{"compound": "Pd₃Zr₃Sb₄", "space_group": "I4̄3d", "system": "121Sb Mössbauer spectrum", "method": "r²SCAN", "Sb isomer shift relative to InSb [mm/s]": 1.19, "antimony nuclear quadrupole coupling e²Qq [mm/s]": 5.08, "principal component of the electric field gradient at the antimony site [×10²¹ V/m²]": -11.6, "asymmetry parameter η of the Sb EFG tensor": 0.00}